FeCuN (P4/nmm), 8 GPa; DFT-r2SCAN (remark: without LO-TO splitting); highest zone-center phonon: 555 cm⁻¹